r2SCAN gives monoclinic MgV<sub>2</sub>F<sub>10</sub> (C2/m) a magnetic moment of 0.00 μB per atom.
PBEsol gives cubic CoZrF<sub>6</sub> (Fm-3m) (biaxial ε<sub>∥</sub> = +2%, (110) plane) a magnetic moment of 0.38 μB per atom.
PBE predicts that cubic MnFeTi<sub>4</sub>O<sub>8</sub> (F-43m) (biaxial ε<sub>∥</sub> = +1%, (001) plane) has a magnetic moment of 0.42 μB per atom.
PBE predicts that rhombohedral ScMn<sub>2</sub>SbO<sub>6</sub> (R3) (remark: not the ground state) has a magnetic moment of 1.00 μB per atom.
LDA gives trigonal Fe<sub>2</sub>Co<sub>5</sub>Pd<sub>3</sub> (P3m1) a magnetic moment of 1.34 μB per atom.
r2SCAN gives monoclinic Li<sub>2</sub>Mn<sub>2</sub>B<sub>2</sub>O<sub>7</sub> (P2<sub>1</sub>/m) a magnetic moment of 0.61 μB per atom.
PBE gives orthorhombic ScCrMn (Amm2) a magnetic moment of 0.00 μB per atom.
revPBE predicts that Co4GeSi3 (Pm) has a magnetic moment of 0.18 μB per atom.
PBE predicts that rhombohedral CoCu (R-3m) has a magnetic moment of 0.78 μB per atom.
r2SCAN gives tetragonal KFe<sub>2</sub>As<sub>2</sub> (I4/mmm) (+1% [100] uniaxial strain, lateral dimensions fixed) a magnetic moment of 0.45 μB per atom.
PBE predicts that FeCo3Pd2 (P3m1) has a magnetic moment of 1.37 μB per atom.
PBE gives tetragonal HgMnTe<sub>2</sub> (P-4m2) (biaxial ε<sub>∥</sub> = +0.75%, (001) plane) a magnetic moment of 0.00 μB per atom.
PBE gives Mn3Ni9Ga4 (P4/mmm) (+1.6% biaxial strain in the (001) plane) a magnetic moment of 0.85 μB per atom.
r2SCAN predicts that hexagonal MoVP<sub>2</sub>I<sub>2</sub> (P-6m2) (0.5 GPa) (remark: doubtful) has a magnetic moment of 0.50 μB per atom.
r2SCAN gives B20 MnSi a magnetic moment of 0.98 μB per atom. Experiment gives it a saturation moment per atom of 0.2 μB (magnetization measurement).
PBEsol gives tetragonal BaMnSb<sub>2</sub> (I4/mmm) (4 GPa) a magnetic moment of 0.00 μB per atom.
PBEsol predicts that orthorhombic MnSe (Cmcm) has a magnetic moment of 0.00 μB per atom.
PBEsol predicts that cubic GdB<sub>12</sub> (Fm-3m) (+2% [110] uniaxial strain, lateral dimensions fixed) has a magnetic moment of 0.53 μB per atom.
PBE predicts that hexagonal Lu<sub>5</sub>Fe<sub>19</sub>C<sub>6</sub> (P6/mmm) has a magnetic moment of 0.91 μB per atom.
optB88-vdW predicts that monoclinic Co<sub>3</sub>Ni<sub>4</sub>Ag (P2/m) has a magnetic moment of 0.92 μB per atom.
AM05 predicts that face-centered cubic Co has a magnetic moment of 1.58 μB per atom. In experiments on it, the saturation moment per atom is 1.7 μB (close-packed cubic).
revPBE predicts that Mn3SnN (Pm-3m) (on the lattice of Mn3GaN) has a magnetic moment of 0.43 μB per atom. As measured, unstrained Mn3SnN (perovskite, Pm-3m) has a saturation moment per atom of 0.396 μB (ferromagnetic, per Mn atom).
r2SCAN predicts that Na4Mn2O5 (Fddd) has a magnetic moment of 0.00 μB per atom.
LDA predicts that monoclinic RhCo<sub>2</sub> (C2/m) (-1% uniaxial deformation along [010]) has a magnetic moment of 1.02 μB per atom.
rSCAN predicts that tetragonal MnFe<sub>3</sub> (P4/mmm) (biaxial ε<sub>∥</sub> = +2%, (110) plane) has a magnetic moment of 2.78 μB per atom.
PBE gives rhombohedral CrRu<sub>3</sub>Si<sub>4</sub> (R3) a magnetic moment of 0.20 μB per atom.
PBE+U predicts that monoclinic CsCoSi<sub>3</sub>O<sub>8</sub> (C2) has a magnetic moment of 0.00 μB per atom.
r2SCAN gives Fe6GeSi (P4/mmm) (+2% biaxial strain in the (001) plane, other dimensions held) a magnetic moment of 1.95 μB per atom.
PBEsol gives tetragonal SrBaRhO<sub>4</sub> (I4mm) (biaxial ε<sub>∥</sub> = -2.4%, (001) plane) (remark: doubtful) a magnetic moment of 0.10 μB per atom.
PBE gives hexagonal AuCuV<sub>2</sub>Te<sub>4</sub> (P-6m2) a magnetic moment of 0.52 μB per atom.
PBEsol predicts that rhombohedral Mn<sub>3</sub>FeSi<sub>4</sub> (R3) has a magnetic moment of 0.34 μB per atom.
PBEsol predicts that tetragonal Mn<sub>3</sub>Fe<sub>3</sub>Sn<sub>2</sub>N<sub>2</sub> (P-4m2) has a magnetic moment of 1.12 μB per atom.